Simulation summary

r2SCAN run on TaNbGaB [Cm] finished: Ta–neighbour distance averaged over the 3 closest atoms = 2.224 Å, Nb–neighbour distance averaged over the 3 closest atoms = 2.228 Å